Q: What does DFT-HSE06 give for tetragonal K2AuAlAs2 [#84]?
A: The calculated direct gap Eg^dir is 2.25 eV.

Q: What does optB86b-vdW give for orthorhombic RhOCl [#59]?
A: The density is 5.26 g/cm3, the energy relative to competing phases is 98 meV per atom and the DOS(EF) is 0.03 per eV per atom.

Task: estimate the r²SCAN+U, with Eu²⁺ and U = 5 eV result for orthorhombic EuMgHF3 [#36].
Answer: r2SCAN+U bandgap with 4f electrons treated as valence 3.62 eV

Q: What does DFT-r2SCAN give for monoclinic CeYW2N6 [#8]?
A: The density is 9.19 g/cm3, the energy of cohesion is 6.46 eV/atom and the DOS(EF) is 0.19 per eV per atom.